Calculated properties

Crystal & Symmetry & System & Functional & Remark & Result & measured \\
\hline
Al5InAs2P4 & P1 & - & DFT (PBEsol) & - & cell volume per atom 22 Å³ per atom & - \\
BeZn2S2Te & Imm2 & (010) surface, 5.9 Å film & r2SCAN meta-GGA & - & nearest-neighbor distance averaged over all atoms 2.275 angstrom; film thickness (nucleus to nucleus) 4.401 angstrom; separation of the closest pair of atoms 2.129 angstrom & - \\
FeNi$_2$Al$_3$ & P$\bar{3}$m1, no. 164 & - & DFT (PBEsol) & - & c-axis Drude plasma frequency 4.366 eV; direction-averaged ρλ 10.58 10⁻¹⁶ Ω m²; ab-plane ρ × λ 10.13 10⁻¹⁶ Ω m²; ρ$_0$ × λ (∥ c) 11.60 10⁻¹⁶ Ω m²; ΔE$_{mix}$ vs. Pm$\bar{3}$m FeAl and Pm$\bar{3}$m NiAl 7.698 meV atom⁻¹; ν$_{VRH}$ 0.354 & - \\
ZnSe (zinc selenide) & I$\bar{4}$m2, no. 119 & neutral vacant Zn site, -1% biaxial (001) strain, 32-atom supercell, Se-rich conditions & revPBE+D3(BJ) & doubtful: it includes the strain energy of another functional's geometry & defect formation energy 2.2 eV & - \\
ordered AlSe$_{0.5}$S$_{0.5}$ & P$\bar{6}$m2, no. 187 & neutral S self-interstitial, +1.5% biaxial epitaxial strain on (0001) (ordered-phase indexing), 32-atom simulation cell & PBE+D3 & - & calculated largest gap near E$_F$ 1.161 eV; calculated gap between the highest occupied and lowest unoccupied levels 1.161 eV & - \\
MoSSe & Pnma & neutral Mo vacancy, 24-atom cell, from the pure elements & PET-OMAD-S+D3(BJ) (machine-learned potential) & - & defect formation energy 5.6 eV & - \\
ZnIn$_2$(101) & I4/mcm, no. 140 & 8.4-Å-thick slab & DFT (PBEsol) & - & surface energy 0.6 J m⁻² & - \\
4H-zinc sulphide(11$\bar{2}$0) & - & 5.7-Å-thick slab & DFT (PBEsol) & - & valence band maximum below the vacuum level 6.2 eV & ZnS (phase not stated): ionisation energy 7.5 eV \\
ZrNbN$_2$(11$\bar{2}$0) & P$\bar{6}$m2, no. 187 & 6.1-Å-thick slab & DFT (PBE) & - & work function φ 3.7 eV & - \\
CoNiGe$_2$ & Pmc2$_1$, no. 26 & - & DFT (PBE) & - & unit-cell edge length a 3.428 angstrom; b lattice parameter 5.941 angstrom; c 5.302 angstrom; density ρ 8.085 g cm⁻³; nearest-neighbor distance averaged over all atoms 2.344 angstrom; separation of the closest pair of atoms 2.340 angstrom & - \\
In4Al3GaP6As2 & Pm & - & PW91 & - & directionally averaged hole effective mass (harmonic mean) 0.154 mₑ & - \\
ordered InGa$_{0.5}$Al$_{0.5}$O$_3$ & R3, no. 146 & Si incorporated on the Al sublattice, 1 in every 4 substituted & DFT (PBE) & - & unit-cell edge length a 5.279 angstrom; c 13.79 angstrom; ⟨d⟩ from the doped site to its 6 NNs 1.852 angstrom; volume change per atom 0.474 % & - \\
RuCoGeSi & - & (100)-oriented slab, approximately 14 Å thick, indexed in the ordered unit cell, with Pd on the outermost Ge sites & DFT (PBEsol) & - & density of states within about 0.2 eV of the Fermi energy 0.778 states/eV per atom; electron spin polarization in an energy window around E$_F$ -17.72 %; highest spin moment of any atom 1.155 μ_B & - \\
In$_4$GaAlN$_6$ & P3m1, no. 156 & neutral vacant In site (site 3 of 4), 36-site supercell & DFT (PBEsol) & - & mean outward relaxation of the nearest neighbours around the defect 0.099 angstrom; largest host-atom relaxation distance 0.168 angstrom & - \\
ordered PtS$_{0.5}$Se$_{1.5}$ & P3m1, no. 156 & Sb incorporated on the S sublattice, 1 in every 4 substituted & PET-MAD-S 1.6 (machine-learned potential) & doubtful: it includes the strain energy of another functional's geometry & ΔE$_{sub}$ -0.1 eV & - \\
TiNbC2 & P4/mmm & (110) surface, 8.8 Å film & DFT (PBEsol) & - & surface energy 1.7 J m⁻² & - \\